DFT results

At the PBEsol+DMFT level, B2 VRu shows a largest screened d-shell local moment in the paramagnetic phase of 0.440 μ_B, an instantaneous d-shell moment (maximum over sites) of 1.890 μ_B and a m*/m_band of 1.380.